Calculated properties

When orthorhombic SbNbO4 in Cmc21, #36 (-1.6% biaxial strain parallel to (001)) is calculated with GGA-PBEsol, the lowest ω_opt(Γ) (< 0 if imaginary) is 60.32 1/cm.
When AlBAs2 in P-4m2 is calculated with optB88-vdW, the volume is 19 Å3/atom.
We ran SevenNet-0 (machine-learned potential) on monoclinic Ca4TeSF4 in C2/m, #12 and found that its G_H is 25.65 GPa, its Hill-averaged Young's modulus is 65.33 GPa, its VRH Poisson's ratio is 0.273, its aggregate compressional wave velocity V_P is 4.968 km s⁻¹, its aggregate shear-wave velocity V_S is 2.775 km s⁻¹ and its Debye temperature derived from elastic moduli is 340.3 K.
When tetragonal Al6MoWCo4 in I4/mmm, #139 (at the lattice parameters of Ti6MoWCo4) is calculated with PBEsol+SOC, the computed band-gap energy is 0.0 eV.
We ran r²SCAN on tetragonal W2Mo2Si7Ge in I4mm, #107 and found that its calculated density is 8.438 g cm⁻³, its average nearest-neighbour interatomic distance is 2.590 Å, its lattice parameter a is 4.556 Å, its lattice parameter c is 15.71 Å, its mean Ge–neighbor distance (10 nearest neighbors) is 2.642 Å and its mean Si–neighbor distance (10 nearest neighbors) is 2.626 Å.
We ran PET-MAD-S 1.6 (machine-learned potential) on hexagonal KAuI2 in P63/mmc, #194 (remark: doubtful: it relaxed to a cell whose proportions differ from the given one's by over 8%) and found that its compression modulus is 8 GPa.
When MgZn in Cmcm is calculated with MS0, the computed band-gap energy is 0.0 eV. In the lab, MgZn (phase not stated) shows a band gap of 0 eV (metallic, no gap).
We ran HSE on Zr2GaN in R-3m and found that its computed band-gap energy is 0.0 eV.